[MS2] Si2GeC (#115) (remark: doubtful: the cell and its end members may not have kept one structure): E_mix (ref. SiGe and SiC, both F-43m) = 450.6 meV per atom